First-principles data

crystal & symmetry & system & functional & atomic volume [Å³ per atom] \\
\hline
CdZnTe2 & P3m1 & +0.75% biaxial strain in the (0001) plane & CHGNet 0.3.0 (machine-learned potential) & 32.9 \\